Simulation summary

| formula | symmetry | system | method | remark | CBM effective mass [m0] | experiment |
|---|---|---|---|---|---|---|
| Rb4Mg2SnSi | Amm2 | - | DFT (r2SCAN) | - | 0.15 | - |
| 21H-CSi | - | ε_biax = +2% in the (0001) plane, all other strains zero | r2SCAN+D3(BJ) | - | 0.46 | unstrained CSi (alpha, wurtzite, P63mc): electron mass = 0.6 m_e (300 K) |
| BiMoN3 | Ama2, No. 40 | - | rSCAN | - | 0.42 | - |
| Ca2HfO4 | I4/mmm, No. 139 | - | DFT-LDA | - | 0.49 | - |
| HgI | I4/mmm, No. 139 | pressure: 2 GPa | BEEF-vdW | - | 0.18 | - |
| AuGeInS2Se2 | C2, No. 5 | [100] axis strained uniaxially by +0.8% | DFT (r2SCAN) | - | 0.16 | - |
| Al4GaNP4 | Imm2, No. 44 | [001] axis strained uniaxially by -1% | PBEsol+D3(BJ) | - | 0.20 | - |
| Al3Ga5Se5Te3 | P3m1, No. 156 | pressure: 2 GPa | HSE06+D3 | - | 0.45 | - |
| Ag3HfNaTe4 | P-43m, No. 215 | - | TASK | - | 1.27 | - |
| CaPb2Te3 | P-3m1, No. 164 | - | DFT (PBEsol) | - | 0.16 | - |
| Na2LiCoH6 | P-3m1 | - | DFT-LDA | - | 0.67 | - |
| C14H8N2 | P2_1, No. 4 | pressure: 1.5 GPa | HSE06+D3(BJ) | doubtful: the cell isn't fully relaxed | 2.01 | - |